DFT results

formula	space group	system	functional	remark	result
tetragonal As₄CuZr₂	P4̄m2	neutral krypton interstitial (Krᵢ), 28-atom cell	DFT-PBEsol	-	density of states within about 0.4 eV of the Fermi level 0.310 states/eV per atom
tetragonal Au₂RuZr	P4/mmm	neutral nitrogen interstitial (Nᵢ), 32-atom cell	rMS-RPBEl	-	density of states within about 0.4 eV of the Fermi level 0.320 states/eV per atom
YZrN2	P4/mmm	Ti substituting for Y, 1 in 8	DFT-PBEsol	-	density of states within about 0.4 eV of the Fermi level 0.266 states/eV per atom
Sc9Al3O2	P-3m1	Sn substituting for Al (site 1 of 2), 1 in 6	DFT-PBEsol	-	density of states within about 0.4 eV of the Fermi level 0.857 states/eV per atom
rhombohedral C₇Nb₂Ta₄V	R3m	tin-on-tantalum substitution (Sn_Ta) (site 3 of 4), 25% Sn	MS0	-	density of states within about 0.4 eV of the Fermi level 0.290 states/eV per atom
hexagonal CuHf₅Sb₃	P6₃/mcm	neutral vacant hafnium site (Vac_Hf) (7-fold site), 36-atom cell	DFT (r2SCAN)	-	density of states within about 0.4 eV of the Fermi level 0.537 states/eV per atom
trigonal Al₉Pd₁₃	P3̄m1	zinc-on-aluminum substitution (Zn_Al) (site 1 of 3), 1 in 18	DFT (r2SCAN)	-	density of states within about 0.4 eV of the Fermi level 0.307 states/eV per atom
tetragonal IrOTi₃	I4/mcm	indium-on-iridium substitution (In_Ir), 1 in 8	DFT (r2SCAN)	-	density of states within about 0.4 eV of the Fermi level 0.803 states/eV per atom
tetragonal BiTi₇	I4/mmm	neutral vacant titanium site (Vac_Ti) (next to 2 Bi and 10 Ti), 32-atom cell	DFT-PBEsol	-	density of states within about 0.4 eV of the Fermi level 1.371 states/eV per atom
tetragonal AlV₃	P4/mmm	iron-on-vanadium substitution (Fe_V) (9-fold site), 1 in 24	r²SCAN+rVV10	doubtful	density of states within about 0.4 eV of the Fermi level 0.581 states/eV per atom; spin polarisation near the Fermi level 4.36 %; net spin moment of the cell 3.628 μB; largest spin moment on one atom 2.398 μB
RhSn2	I4/mcm	Zr substituting for Rh, 1 in 8	hybrid DFT (HSE06)	-	density of states within about 0.4 eV of the Fermi level 0.336 states/eV per atom
orthorhombic CaHf₂N₄Sc	Imma	neutral vacant hafnium site (Vac_Hf) (site 2 of 2), 32-atom cell	hybrid DFT (HSE06)	-	density of states within about 0.4 eV of the Fermi level 0.023 states/eV per atom
monoclinic Cu₇Ni	P2/m	neutral vacant nickel site (Vac_Ni), 32-atom cell	DFT-PBEsol	-	density of states within about 0.4 eV of the Fermi level 0.424 states/eV per atom
triclinic Al₉Cu₂Pt₄	P1̄	neutral copper on the platinum site (Cu_Pt) (next to 8 Al, 1 Cu and 2 Pt), 30-atom cell	hybrid DFT (HSE06)	-	density of states within about 0.4 eV of the Fermi level 0.183 states/eV per atom
Mo3Al8	C2/m	Au substituting for Mo (11-fold site), 16.7% Au	hybrid DFT (HSE06)	-	density of states within about 0.4 eV of the Fermi level 0.188 states/eV per atom
trigonal NiRh₂Zn₃	P3̄m1	gallium-on-zinc substitution (Ga_Zn) (next to 1 Ni, 7 Rh and 6 Zn), 1 in 18	optPBE-vdW	-	density of states within about 0.4 eV of the Fermi level 0.452 states/eV per atom